First-principles data

compound; space group; system; functional; remark; result
Nb2W3; #139; -; r2SCAN+rVV10, for the best-conducting or the mean polarisation; above a zero of ε1 at 2.29 eV that is too damped to count; lowest plasmon energy (best-conducting or mean polarization) 14.85 eV
ordered AlSb0.5As0.5; #122; -; phonons at Γ and the response to a field (r2SCAN+rVV10); -; "ε_static as supplied to AMSET 11.0; effective POP energy 45 meV"
La2GeCl2; P-3m1; -; r2SCAN; -; bulk modulus B0 24 GPa
ordered NiGe0.25Si0.75; #11; -; G0W0 from r2SCAN; -; "G0W0 electron lifetime at 2 eV 8.8 fs; G0W0 electron inelastic mean free path at 2 eV 6.1 nm; G0W0 electron inelastic mean free path at 5 eV 1.84 nm; τh at 2 eV (G₀W₀) 10.9 fs; hole IMFP at 2 eV (G0W0) 1.3 nm"
SnTa3S6(0001) surface; #193; -; r2SCAN; -; E_vac − EF 4.2 eV
AgCuHgSiS4(110) surface; #82; -; r2SCAN; -; surface energy 0.5 J m-2
Sc5GeTe4; I4/m; -; r2SCAN+rVV10; -; "intermediate principal plasma energy normalized to the largest 0.77; α_sol (flat surface) 61 %; light transmittance τv of a layer of thickness 200 nm under daylight illumination 0.00 %; plasmonic quality factor −ε1/ε2 at 555 nm 0.00; power reflection coefficient at 555 nm 34 %; difference in reflectivity between polarization directions at a wavelength of 555 nm 4 points"
Fe2Zn; #164; -; r2SCAN; -; formation energy 0.0 eV per atom
BaSn3O4; #190; -; r2SCAN+rVV10; -; formation energy -1.9 eV per atom
Ca2Nb2O7 (calcium pyroniobate); #63; -; r2SCANh; without LO-TO splitting; top zone-centre optical mode 900 1/cm
Ca5Si3; #140; -; r2SCAN; -; calculated bandgap 0.0 eV
Fe8Co2Si; #12; -; r2SCAN; -; "G 87 GPa; elastic modulus 226 GPa"
chalcopyrite MgSnSb2; -; -; r2SCAN+rVV10; -; "crystal density 4.68 g/cm^3; E_hull (compound itself excluded from the hull) 22 meV/atom; cohesive energy 2.91 eV per atom"
LaCdAl; #12; -; r2SCAN; -; magnetization M 0.0 μB/atom
AgIn2PSe2; I-4m2; -; r2SCAN+rVV10; -; "maximum directional lattice thermal conductivity at 300 K from the Boltzmann transport equation with r2SCAN 1.54 W/m·K; increase in lattice thermal conductivity on isotopic purification at 300 K (dispersion-corrected r2SCAN) 0.4 %"
TaWS4; #187; -; r2SCAN, for the best-conducting or the mean polarisation; -; "photon energy at which the interband ε2 reaches 1 for the best-conducting or the mean polarization 0.97 eV; lowest plasmon energy (best-conducting or mean polarization) 0.74 eV"
Zr3Te2; I4/mmm; -; r2SCAN+rVV10; -; "crystal density 6.86 g/cm^3; E_hull (compound itself excluded from the hull) 43 meV/atom; cohesive energy 5.44 eV per atom; density of states at the Fermi energy 0.37 per eV per atom"
Hf5Al2C3; #166; -; r2SCAN; -; V/N 16 Å³ per atom
Cd3BeS4; #121; -; DD-r2SCANH with spin-orbit coupling; -; calculated bandgap 3.2 eV
ordered Cd0.75Zn0.25S; #121; temperature: 300, grain: 20; Boltzmann equation in r2SCAN; -; "average lattice thermal conductivity at 300 K from the Boltzmann transport equation with r2SCAN 9.38 W/m·K; lowest directional κL at 300 K (r2SCAN, phonon BTE) 8.83 W/m·K; κL,max/κL,min at 300 K (r2SCAN, BTE) 1.09; r2SCAN BTE mode-averaged phonon linewidth normalized by frequency at 300 K 0.85 %; ratio of coherence conductivity κc to total lattice thermal conductivity κL at 300 K (BTE with the r2SCAN functional) 0.89 %; direction-averaged κL (r2SCAN, 300 K, 20 nm grains) 2.04 W/m·K"
In2AlP3; #44; -; HSE06; -; "calculated direct band gap 2.14 eV; calculated energy gap including spin-orbit interaction 2.13 eV; crystal density 4.07 g/cm^3; E_hull (compound itself excluded from the hull) 8 meV/atom"
HgZnS2; R3m; temperature: 300, mass of: Hg, mass: 114.8; Boltzmann equation in r2SCAN, with Hg's mass set to 114.8; -; "κl,avg (300 K, BTE, r2SCAN, mass of one element modified) 1.85 W/m·K; phonon thermal conductivity κph in the highest-κ direction at 300 K, from the Boltzmann equation with r2SCAN and a modified mass for one element 2.05 W/m·K; lowest directional κL at 300 K (r2SCAN, phonon BTE, mass of one element altered) 1.46 W/m·K; ratio of κph along the most conductive direction to that along the least conductive at 300 K with one element assigned a different mass (Boltzmann transport, r²SCAN meta-GGA) 1.41; isotopically pure average lattice thermal conductivity at 300 K (r2SCAN, BTE, one element's mass changed) 1.87 W/m·K; average phonon linewidth-to-frequency ratio at 300 K from the r2SCAN Boltzmann transport equation with the mass of one element modified 4.78 %"
SrCaTl(210) surface; #62; -; r2SCAN; -; surface energy 0.6 J m-2
Sr2Ag5Al5; #47; -; anisotropic Eliashberg theory in r2SCAN; -; superconducting transition temperature from anisotropic Eliashberg theory in r2SCAN, including any correction for spin-orbit coupling 0.4 K
layered α-lithium metaaluminate; -; -; HSE06; -; magnetization M 0.0 μB/atom
Mg3Ga3Al(011) surface; #44; -; r2SCAN; -; surface energy 0.8 J m-2
Ti5Mo3; #25; -; r2SCAN; -; formation energy 0.0 eV per atom
AlSbO3; #148; -; r2SCAN+rVV10; -; V/N 14 Å³ per atom
Sc4Zn(001) surface; #12; -; PBEsol; -; surface energy 1.3 J m-2
PaPdGa5; #123; -; r2SCAN; -; formation energy -0.5 eV per atom
InWO4; #12; -; r2SCAN; -; formation energy -2.1 eV per atom
Cr2SiO4 (chromous orthosilicate); #70; (131) surface plane; r2SCAN; -; surface energy 1.1 J m-2